Calculated properties

Calculations on the Ge3Te4(210) surface (space group P212121, #19) with r2SCAN+rVV10 yield a surface formation energy of 0.30 J m⁻². Calculations on SnIrSe (space group P21/c, #14) with G0W0 from r2SCAN yield a theoretical G₀W₀ gap of 0.85 eV. With DFT-HSE06, we obtain for CaSnGeO5 (space group P-1, #2) a net magnetization of 0.00 μB/atom. Calculations on ZnInAlSe4 (space group I-4, #82) with r2SCAN+rVV10 yield a theoretical band gap of 1.97 eV. With PBE0, we obtain for Sr7Mg16HgO24 (space group Fmmm) (no spin) an E_f of -2.61 eV per atom. Calculations on LaMoBO6 (space group P21/c, #14) with DFT-r2SCAN yield an E_f of -2.83 eV per atom. With a learned potential (on structures that it relaxed and DFT didn't), we obtain for Li2TiSiO5 (space group P4/nmm) (ion: H, by: interstitial, directions: 3) a MLIP hydrogen interstitial migration energy for three-dimensional diffusion of 1.445 eV. With RPBE, we obtain for the (102) surface of PbLaO (space group P4/nmm) a N adsorption energy (RPBE) of 0.28 eV. With DFT-PBEsol, we obtain for the Ti4Hg2N(100) surface (space group Fd-3m, #227) a work function φ of 3.98 eV. With r2SCANh, we obtain for Mg18Hg17ZnS36 (space group C2, #5) a theoretical density of 4.88 g/cm³ and a decomposition energy (negative if stable) of 34 meV atom⁻¹. With band alignment (HSE06, as a correction to r2SCAN+rVV10), we obtain for a (111) slab of AcH3 (actinium trihydride) (space group Fm-3m, #225) (against: InP) a barrier height for electron injection from InP (HSE06) of 2.14 eV, a HSE06 hole injection barrier from InP of -2.31 eV and a barrier height min(Φ_e, Φ_h) from InP at the HSE06 level of -2.31 eV. With DFT-r2SCAN, we obtain for Cs2SrTa2O7 (space group I4/mmm, #139) a theoretical density of 7.05 g/cm³, a decomposition energy (negative if stable) of -20 meV atom⁻¹ and a cohesion energy of 6.21 eV per atom. With r2SCAN+rVV10, we obtain for Na2Re3Se6 (space group C2/c, #15) a modulus of rigidity of 21 GPa and a tensile modulus of 54 GPa. With DFT-r2SCAN, we obtain for the Sc7Si2Te2(010) surface (space group Imm2, #44) (remark: on the Sc side of (010), with the saddle 0.14 eV below the gas) an energy barrier for dissociating gaseous H2 on the surface (r²SCAN) of 0 eV. Calculations on the Ca2In(010) surface (space group Pnma, #62) with DFT-PBEsol yield a surface formation energy of 0.71 J m⁻². With DFT-r2SCAN, we obtain for clinopyroxene magnesium metagermanate (space group C2/c, #15) (remark: no self-trapped carrier was found) an energy gain on self-trapping of an excess electron of 0.00 eV. Calculations on Sc3ZrN3 (space group I-43m, #217) with DFT-r2SCAN yield a theoretical density of 4.76 g/cm³, a decomposition energy (negative if stable) of 51 meV atom⁻¹, a cohesion energy of 6.42 eV per atom and a total density of states (TDOS) at E_F of 0.35 per eV per atom. Calculations on AlSe (space group R3m) with the study of doping limits (r2SCAN+rVV10, against HSE06's band edges) yield an E_pin(p-type) − E_VBM of -0.30 eV and a higher of the two doping limits, each measured into the gap from its band edge of -0.30 eV. Calculations on Bi16MnTi15O56 (space group P-1, #2) with DFT-r2SCAN yield an E_f of -2.35 eV per atom. With r2SCAN+rVV10, we obtain for Al3PSe2S (space group Cm, #8) an E_f of -0.79 eV per atom. With the study of adsorption in HSE06 (starting from r2SCAN's structures), we obtain for a (11-1) slab of HgO2 (mercury peroxide) (space group C2/m, #12) a DFT-HSE06 adsorption energy of atomic hydrogen of -1.94 eV. With DD-r2SCANH with spin-orbit coupling, we obtain for Ag2P3 (space group C2/m, #12) a DD-r2SCANH minimum direct gap minus fundamental gap of 0.54 eV. With DFT-r2SCAN, we obtain for OsAl6 (space group Cmcm) a current spin polarisation (positive for majority spin) of 0.00 %, a lowest intraband plasma frequency over all polarization directions of 1.84 eV, a highest Drude plasma frequency along any direction of 4.15 eV, a ρ_0λ of 26.0 10⁻¹⁶ Ω m², a ρλ along the best axis of 17.2 10⁻¹⁶ Ω m² and a resistivity scaling figure of merit ρ_0 × λ (worst axis) of 63.8 10⁻¹⁶ Ω m². Calculations on Sn24O47 (space group Amm2, #38) (NM calculation) with DFT-r2SCAN yield an E_f of -1.83 eV per atom. With DFT-r2SCAN, we obtain for the Ba4Cu(010) surface (space group Cmce, #64) a work function φ of 2.32 eV. Calculations on the ZrNiIr(11-20) surface (space group P63/mmc, #194) with RPBE yield an O adsorption energy (RPBE) of -1.84 eV, a C adsorption energy (RPBE) of 1.55 eV and a ΔE_C* − ΔE_O* (RPBE) of 3.383 eV. Calculations on double perovskite Sr2NdTaO6 with DFT-r2SCAN yield a theoretical density of 6.70 g/cm³ and a decomposition energy (negative if stable) of -8 meV atom⁻¹. Calculations on Hf3Pd3Al2 (space group Cmcm, #63) with DFT-r2SCAN yield an E_f of -0.64 eV per atom. Calculations on Zr2BN (space group Cmcm, #63) with DFT-r2SCAN yield a modulus of rigidity of 130 GPa and a tensile modulus of 322 GPa. With DFT-r2SCAN, we obtain for the (11-20) surface of Zn2In2O5 (space group R3m) an E_vac − E_VBM of 5.85 eV. With r2SCAN+rVV10, we obtain for CrBrCl2 (space group C2/m, #12) a theoretical band gap of 2.08 eV. Calculations on a neutral Sb vacancy in YSb3Se6 (space group P21/m) (Sb-rich) with r2SCAN+rVV10 yield a formation energy E_f of 1.11 eV.